Simulation summary

Task: estimate the HSE06 result for B$_\text{N}$–B$_\text{N}$ in h-BN (#194) (at the measured lattice, charge +1, spin 1/2, about Cs symmetry, nucleus: B with 3 N at 1.40 to 1.43 Å, 3.83 Å from the atom with the most spin).
Answer: ¹¹B quadrupolar coupling constant C$_{Q}$ 3.91 MHz, EFG asymmetry parameter η 0.04, net spin within the atom's Voronoi cell 0.000 electrons, PAW-sphere s spin population of the atom -0.001 electrons and N$_{p}$↑ − N$_{p}$↓ in the atom's PAW sphere -0.002 electrons

Q: What does r2SCAN on HSE06 geometries give for B on Si's site next to interstitial Li in α-quartz SiO2 (P3221) (charge -1, spin 1/2, about C1 symmetry, nucleus: B with 4 O at 1.43 to 1.50 Å and 1 Li at 2.42 Å, part of the defect, 4.84 Å from the atom with the most spin) (remark: this charge is never the stable one)?
A: The ¹¹B quadrupolar coupling constant C$_{Q}$ is -0.68 MHz and the net spin within the atom's Voronoi cell is 0.000 electrons.